Calculated properties

- monoclinic Cu₃Mg₂SbO₆(331̄) surface in #12: r2SCAN E_surf 1.22 J m-2
- Er3ZnN in Pnma, neutral N vacancy, N-rich: r2SCAN E_form 4.74 eV